{"compound": "tetragonal strontium monoxide", "space_group": "P4/nmm, tetragonal", "method": "r2SCAN+rVV10", "average electron effective mass [m_0]": 0.41, "experiment": "SrO (Fm-3m): electron mass 0.77 m_e (polaron, Hall mobility)"}
{"compound": "h-boron nitride", "method": "GFN1-xTB (tight binding)", "average electron effective mass [m_0]": 0.71}
{"compound": "PbZnNCl", "space_group": "P3m1", "system": "+3% biaxial strain in the (0001) plane, other dimensions held", "method": "LDA", "average electron effective mass [m_0]": 0.42}
{"compound": "monoclinic BiSbS₃", "space_group": "C2, monoclinic", "system": "biaxial ε∥ = +2%, (001) plane", "method": "optB88-vdW", "average electron effective mass [m_0]": 0.35}
{"compound": "monoclinic Ga₃Al₃As₂Sb₄", "space_group": "Cm, monoclinic", "system": "biaxial ε∥ = -1.6%, (100) plane", "method": "r2SCAN", "average electron effective mass [m_0]": 0.15}
{"compound": "tetragonal CaZn₃O₄", "space_group": "I4̄2m, tetragonal", "system": "uniaxially strained by +1% along [100], zero transverse strain", "method": "PBEsol", "average electron effective mass [m_0]": 0.26}
{"compound": "TlNa2AgO2", "space_group": "I4mm", "method": "r2SCAN+D4", "average electron effective mass [m_0]": 0.72}
{"compound": "marcasite-type RuAs2", "space_group": "Pnnm", "system": "+1.5% uniaxial strain along [010], other dimensions held", "method": "PBEsol", "average electron effective mass [m_0]": 0.74}